Q: What does r²SCAN+U give for CoO6PoZn2 [C2/c]?
A: The average Bader volume per Zn atom is 10.6 Å3, the average Bader volume per Co atom is 9.1 Å3, the average Bader volume per Po atom is 12.1 Å3 and the average Bader volume per O atom is 13.2 Å3.

Task: estimate the DFT (r2SCAN) result for HoCuIn [P-62m].
Answer: average Bader volume per Ho atom 17.3 Å3, average Bader volume per Cu atom 19.9 Å3 and average Bader volume per In atom 24.2 Å3

Q: What does DFT (r2SCAN) give for Y4CPSe2 [P2/m]?
A: The average Bader volume per Y atom is 15.1 Å3, the average Bader volume per C atom is 22.9 Å3, the average Bader volume per P atom is 29.2 Å3 and the average Bader volume per Se atom is 31.2 Å3.

Task: estimate the DFT (r2SCAN) result for Ni14TaV [P4/mmm].
Answer: average Bader volume per Ta atom 12.0 Å3, average Bader volume per V atom 9.1 Å3 and average Bader volume per Ni atom 11.1 Å3

Q: What does DFT (r2SCAN) give for HfV8Zr3 [R3m]?
A: The average Bader volume per Hf atom is 17.2 Å3, the average Bader volume per Zr atom is 16.6 Å3 and the average Bader volume per V atom is 17.1 Å3.

Task: estimate the DFT (r2SCAN) result for Ba2Pt2Sn [Immm].
Answer: average Bader volume per Ba atom 26.6 Å3, average Bader volume per Pt atom 27.9 Å3 and average Bader volume per Sn atom 29.0 Å3

Task: estimate the DFT (r2SCAN) result for AlAs3Ni4 [P-6m2].
Answer: average Bader volume per Ni atom 13.1 Å3, average Bader volume per Al atom 6.8 Å3 and average Bader volume per As atom 17.5 Å3

Task: estimate the r²SCAN+rVV10 result for C10H14N8NiO2 [C2/m].
Answer: average Bader volume per Ni atom 8.6 Å3, average Bader volume per C atom 8.1 Å3, average Bader volume per O atom 15.8 Å3, average Bader volume per N atom 16.1 Å3 and average Bader volume per H atom 6.3 Å3